formula  symmetry  case  theory  remark  result
Ba₄SrAu  P2₁/m, No. 11  -  PBEsol  -  average volume per atom 49.7 A^3/atom
BaAu₂Sn  P6₃/mmc, No. 194  Cu atom occupying an Au lattice site (CuAu), 25% Cu doping  r2SCAN+SOC  -  near-Fermi-level density of states (DOS, window half-width ≈ 0.4 eV) 0.392 states/eV per atom
ZrVSi₂O₇  C2, No. 5  neutral O vacancy (Vac_O) (site 2 of 4), 33 atoms per supercell  PBEsol  -  max. displacement of host atoms 0.276 Å
La₂Cu₂GeSn  P6̄m2, No. 187  Ga atom occupying a Ge lattice site (GaGe), 1 out of 4  TM  -  near-Fermi-level density of states (DOS, window half-width ≈ 0.4 eV) 0.591 states/eV per atom
Rb₉BaCu₂Sb₄  Cm, No. 8  small pair separation  HSE06  doubtful: it includes the strain energy of another functional's geometry  defect pairing energy (negative when pairing is favourable) -0.470 eV
NiNbP2  P63/mmc  -  PET-OMat-S (machine-learned potential)  -  lowest zone-center optical phonon frequency (negative if imaginary) 113.8 cm^-1
Nb2Ni  I4/mcm  (100) surface, 12.3 Å film  HSEsol  -  calculated bandgap energy 0.00 eV
Ba₂Pd₄GaSb₃  P4̄m2, No. 115  neutral Ga antisite on the Sb site (GaSb) (4-fold site), 30 atoms per supercell  r2SCAN  -  average nearest-neighbor outward relaxation at the defect site -0.110 Å; max. displacement of host atoms 0.111 Å
GaAlSe₃  -  nanosheet  HSE06  -  calculated widest gap in the density of states around EF 2.968 eV; calculated HOMO-LUMO energy gap ΔEHL 2.968 eV
bismuth selenobromide  P3m1, No. 156  nanosheet, 2 layers thick  HLE17  -  harmonic average of the effective mass of holes over crystal directions 1.536 m0
FeGa  R-3m  Pb substituting for Fe (site 1 of 3), 1 in 13  r2SCAN  -  near-Fermi-level density of states (DOS, window half-width ≈ 0.4 eV) 0.494 states/eV per atom; spin polarization around the Fermi energy -38.20 %; cell spin magnetic moment 28.51 μB; largest local spin magnetic moment μ_spin 2.614 μB
SbSeO  C2  sheet, 1 layer  PBEsol  -  harmonic average of the effective mass of holes over crystal directions 0.272 m0
Hf₂Ti₂N₃ (001) surface  C2/m, No. 12  15.2 Å thick  r2SCAN+rVV10+SOC  -  work function φ 3.56 eV
rhombohedral BaBiO3  R-3  (10-10) surface, 5.3 Å film  HSE06  doubtful: this k-mesh is coarse for a metal  work function φ 5.08 eV
strontium hexafluorogermanate (112̄0) surface  R3̄m, No. 166  3.6 Å thick  r2SCAN  -  valence band maximum below the vacuum level 9.56 eV
silver zinc phosphate (100) surface  I4̄, No. 82  5.1 Å thick  SCAN+rVV10  doubtful: it includes the strain energy of another functional's geometry  surface energy σ 0.73 J/m^2